ordered MoS₀.₆Se₁.₄ [Cm, no. 8], two-dimensional (2D) nanosheet, 1 layer | r²SCAN+D3(BJ) | computed bandgap energy: 1.63 eV
IrP₂ [P2₁/c, no. 14], (010) slab, 5.8 Å film | DFT (r2SCAN) | computed bandgap energy: 0.67 eV; vs measured: bulk IrP2 (arsenopyrite, P21/c): optical gap 1.0 eV (powder, 295 K, approximate, diffuse reflectance)
Sn2GeS2Se4 [C2/m] | HSE06+D3 | computed bandgap energy: 1.15 eV
Ir₅CuAl₄ [P4/mmm, no. 123], (110) slab, 8.4 Å film | HISS | computed bandgap energy: 0.00 eV
MnSn [P6/mmm, no. 191], (101̄0) slab, 16.9 Å film | hybrid DFT (HSE06) | computed bandgap energy: 0.00 eV
Cs₂K₂CdP₂ [R3̄m, no. 166] | mBEEF | computed bandgap energy: 1.26 eV
Ni₃Cu [P4/mmm, no. 123], (110) slab, 3.5 Å film | hybrid DFT (HSE06) | computed bandgap energy: 0.00 eV
CoAgRu [P2/m, no. 10] | hybrid DFT (HSE06) | computed bandgap energy: 0.00 eV